Simulation summary

1. SnFe3Ge (#166): r2SCAN ε″ (interband, 3 eV) 11, ε″ (interband, 5 eV) 10
2. InGa5Sn (P4/mmm): r2SCAN ε″ (interband, 0.5 eV) 154, ε″ (interband, 0.75 eV) 122, ε″ (interband, 1 eV) 85, ε″ (interband, 1.25 eV) 58, ε″ (interband, 1.5 eV) 41, ε″ (interband, 2 eV) 22
3. DyP (#225): r2SCAN ε″ (interband, 0.5 eV) 0.83, ε″ (interband, 0.75 eV) 3.2, ε″ (interband, 1 eV) 10, ε″ (interband, 1.25 eV) 11, ε″ (interband, 1.5 eV) 12, ε″ (interband, 2 eV) 9.8
4. AuV3C2 (#194): r2SCAN ε″ (interband, 3 eV) 11, ε″ (interband, 5 eV) 12
5. Zn2CaGe2 (#139): r2SCAN ε″ (interband, 3 eV) 21, ε″ (interband, 5 eV) 7.6
6. PdMn4V5 (#123): r2SCAN ε″ (interband, 0.5 eV) 77, ε″ (interband, 0.75 eV) 36, ε″ (interband, 1 eV) 25, ε″ (interband, 1.25 eV) 22, ε″ (interband, 1.5 eV) 20, ε″ (interband, 2 eV) 19
7. NbRh5Ge (P4/mmm): r2SCAN ε″ (interband, 0.5 eV) 62, ε″ (interband, 0.75 eV) 46, ε″ (interband, 1 eV) 38, ε″ (interband, 1.25 eV) 34, ε″ (interband, 1.5 eV) 24, ε″ (interband, 2 eV) 25
8. IrNi4Sc5 (#123): r2SCAN ε″ (interband, 0.5 eV) 31, ε″ (interband, 0.75 eV) 32, ε″ (interband, 1 eV) 24, ε″ (interband, 1.25 eV) 14, ε″ (interband, 1.5 eV) 11, ε″ (interband, 2 eV) 7.4